First-principles data

| Crystal | Space group | System | Method | Result | experiment |
|---|---|---|---|---|---|
| Ca2Si3O8 | C2/m | - | r2SCAN | clamped-ion permittivity ε$_{∞}$ computed with the r2SCAN functional 3.08 | - |
| TiPr$_{3}$Sb$_{5}$ | P6$_{3}$/mcm | - | r2SCAN | D$_{calc}$ 7.26 g/cm^3; formation energy ΔE$_{cp}$ relative to the most competing phases 42 meV per atom; Fermi-level density of states 0.35 per eV per atom | - |
| PbCa$_{2}$SiN$_{4}$ | I-42m | temperature: 300 | HSE06 | largest eigenvalue of the κ$_{l}$ tensor at 300 K (HSE06 + BTE) 19.55 W/mK; HSE06-BTE average κ$_{lat}$ at 300 K with no isotope scattering 16.64 W/mK; τ$_{4ph}$⁻¹/τ$_{tot}$⁻¹ for heat-carrying phonons at T = 300 K (HSE06, Boltzmann equation) 3.2 %; thermal-conductivity-weighted median phonon mean free path at 300 K from HSE06 BTE calculations 55.7 nm; lattice contribution to the a-axis thermal conductivity at 300 K (HSE06 + BTE) 19.55 W/mK; lattice thermal conductivity along the b axis at 300 K from the Boltzmann transport equation with HSE06 19.55 W/mK | - |
| corundum-type In2O3 | R-3c | - | PBE0, of the electrons alone, at long wavelengths | double refraction 0.051; refractive index 2.035 | In2O3 (cubic, Tl2O3 type, Ia-3): refractive index = 2.08 (at 589.3 nm) |
| Y6In2N | Fm-3m | - | r2SCAN | shear modulus of elasticity 42 GPa; E 104 GPa | - |
| Sn$_{3}$Te$_{4}$ | Cmmm | temperature: 300 | Boltzmann equation in r2SCAN | r2SCAN average phonon linewidth-to-frequency ratio at 300 K 5.7 %; relative coherence contribution to the lattice thermal conductivity at 300 K (BTE, r2SCAN) 20.00 % | - |
| ZrCuSiAs-type LaZnAsO | P4/nmm | - | HSE06 | theoretical bandgap energy 1.32 eV | optical gap = 1.5 eV (direct allowed; weak absorption tail below 3 eV, assigned with bulk data and calculations, optical absorption) |
| Ag$_{2}$SrLi$_{2}$ | I4/mmm | (110) facet | r2SCAN | γ$_{surf}$ 0.61 J/m^2 | - |
| Mo$_{3}$Y$_{2}$Ge$_{4}$ | Pnma | (001) facet | r2SCAN | WF 3.92 eV | - |
| Ta2WRu | Fm-3m | - | Eliashberg theory (on r2SCAN's linear response, with PBEsol's spin-orbit correction) | Sommerfeld coefficient γ (r2SCAN, SOC-corrected where applicable) 2.14 mJ/(mol K²); T$_{c}$ (anisotropic Eliashberg, r2SCAN, any SOC correction included) 0.0 K; electron-phonon mass enhancement parameter λ at the r2SCAN level, after any spin-orbit coupling correction 0.11; r2SCAN superconducting transition temperature from isotropic Eliashberg theory including any spin-orbit correction 0.0 K; λ⟨ω²⟩ 48.3 meV²; logarithmic average phonon frequency ω$_{log}$ in r2SCAN, including any spin-orbit correction 18.8 meV | - |
| In$_{3}$AuSr | I4mm | (110) facet | r2SCAN | γ$_{surf}$ 0.68 J/m^2 | - |
| BiGa$_{8}$As$_{7}$ | F-43m | - | r2SCAN+rVV10 | net magnetization 0.00 Bohr magnetons per atom | - |